formula; functional; remark; segregation energy relative to the same defect in bulk CuAl2 (negative = favourable) [eV]
diffusion of the interstitial N along the Σ5 (310)[001] symmetric tilt grain boundary in θ-CuAl2; RPBE; not checked against measurements; -0.14